At the r2SCAN level, ruthenium (Ru) in P6<sub>3</sub>/mmc, hexagonal (pulled along [0001] under a steady isostatic pressure of 8 GPa, otherwise free to deform, stress and strain zeroed after pressurization) (remark: past the first instability in r2SCAN) shows a distance between the Ru-Ru neighbours that the load stretches most (at 25% tensile strain) of 3.034 Å.